r2SCAN+rVV10 predicts that RbBiH2F8 [P-1, no. 2] has an average volume of rubidium atoms by Bader partitioning of 26.0 Å³, an average volume of bismuth atoms by Bader partitioning of 11.5 Å³, an average volume of hydrogen atoms by Bader partitioning of 1.1 Å³ and an average volume of fluorine atoms by Bader partitioning of 16.0 Å³. r2SCAN meta-GGA predicts that Sc2GeC [P63/mmc] has a shear modulus of elasticity of 78.3 GPa, a modulus of elasticity of 190 GPa, a lateral contraction ratio ν of 0.21, a mass density of 4.35 g/cm^3, a modulus of hydrostatic compression of 109 GPa and a universal elastic anisotropy (A_U) of 0.07. r2SCAN meta-GGA predicts that Hf5In3 [P4/mmm, no. 123] has a density of states at the Fermi energy including spin-orbit interaction of 0.78 per eV per atom. r2SCAN+U gives Rb2NaNpBr6 [P21/c] a closest Np–Br contact distance of 2.90 Å, a closest Na–Br contact distance of 2.92 Å and a closest Rb–Br contact distance of 3.46 Å.